Simulation summary

Compound	Space group	Functional	Result
MnHg3Br8	R-3m	r²SCAN+U+rVV10	Vzz(Mn) 0.094 ×10²¹ V/m²; ηQ(Mn) 0.02; magnitude of CQ(Mn) 0.753 MHz; max. NQR freq. (Mn) 0.226 MHz
Cs4SbBr	C2/c	r²SCAN+rVV10	mean Bader charge on cesium atoms 0.68 e; mean Bader charge on antimony atoms -1.89 e; mean Bader charge on bromine atoms -0.84 e
Zn2IrGe	P6_3/mmc	r²SCAN	volume 15.4 Å³/atom
W3Ta4	R-3m	r²SCAN	formation enthalpy -0.06 eV per atom
RuNiLiNa3O6	C2	r²SCAN+U	magnetic moment 0.00 μ_B/atom
Gd2H4Se	R-3m	r²SCAN	closest Gd–H contact distance 2.21 angstrom; closest Gd–Se contact distance 2.97 angstrom
Li6CdI8	Fm-3m	r²SCAN+rVV10 shifted to the HSE06 gap	direct absorption edge (α = 10 μm⁻¹) 4.82 eV; absorption coefficient at 589 nm from direct transitions 0.00 per μm; ideal solar cell efficiency η (thickness L = 0.5 μm, direct absorption) 1.6 %
MnAgNaBr4	Imma	r²SCAN+U+rVV10 shifted to the HSE06 gap	direct absorption edge (α = 1 μm⁻¹) 4.23 eV; computed absorption onset energy minus bandgap 0.67 eV; direct absorption edge (α = 10 μm⁻¹) 4.76 eV; absorption coefficient at 589 nm from direct transitions 0.00 per μm; ideal solar cell efficiency η (thickness L = 0.5 μm, direct absorption) 0.1 %